Simulation summary

crystal & space group & theory & remark & incompressibility [GPa] \\
\hline
KNbSe$_{3}$ & R-3, rhombohedral & DFT-PBEsol & - & 21 \\
Be2Si2As3P & C2 & DFT-PBEsol & - & 86 \\
MgPt$_{3}$Ag$_{2}$ & P-3m1, trigonal & DFT-HSE06 & - & 150 \\
Ca$_{2}$AgSn & Fm-3m, cubic & DFT-PBEsol & - & 45 \\
CuPd$_{2}$In$_{3}$ & P4/mmm, tetragonal & PET-MAD-S 1.6 (machine-learned potential) & - & 106 \\
Sc2CoAg & P4/mmm & PET-OMat-S (machine-learned potential) & doubtful: it relaxed to a cell whose proportions differ from the given one's by over 8% & 83 \\
Ba$_{4}$O$_{3}$F$_{2}$ & C2/m, monoclinic & PET-OMAD-S (machine-learned potential) & - & 51 \\
SrMgZn & P4/nmm, tetragonal & DFT-PBEsol & - & 31 \\